First-principles data

crystal  symmetry  case  theory  remark  result
Ni6BSi2  P-62m  -  r²SCAN+rVV10  -  DOS near EF (about ±0.2 eV) 0.432 states/eV per atom
AgRhPdZn  F-43m  -  rSCAN  -  DOS near EF (about ±0.2 eV) 0.832 states/eV per atom; ⟨vF⟩ 2.768 10⁵ m/s
C54 titanium digermanide  Fddd  -  optPBE-vdW  -  DOS near EF (about ±0.2 eV) 0.378 states/eV per atom
PdZr2Sb3  P-4m2  under biaxial strain of +1.5% in the (001) plane  HSE06 hybrid DFT  -  DOS near EF (about ±0.2 eV) 0.405 states/eV per atom; strain-induced change in total energy 5.740 meV/atom; avg. in-plane stress (+ = tension) 2.604 GPa
Ta8MnMo  P-1  at 7.5 GPa  HSE06 hybrid DFT  -  DOS near EF (about ±0.2 eV) 0.699 states/eV per atom
Sc2SiGe  Amm2  under +1.12% shear between [010] and [001]  OFR2  -  DOS near EF (about ±0.2 eV) 0.492 states/eV per atom; ⟨vF⟩ 4.478 10⁵ m/s; strain-induced change in total energy 0.459 meV/atom; stress in shear 0.700 GPa
Y3PdAg2  P4/mmm  at 0.5 GPa  DFT-LDA  -  DOS near EF (about ±0.2 eV) 0.726 states/eV per atom
BaPtGa  P63/mmc  -  LDA (VWN)  doubtful  DOS near EF (about ±0.2 eV) 0.700 states/eV per atom